Simulation summary

Li2TiCl6 (R-3); rev-vdW-DF2; K0: 20 GPa
Ba2Bi2O2Te3 (C2/m); MACE-MPA-0 (machine-learned potential); K0: 28 GPa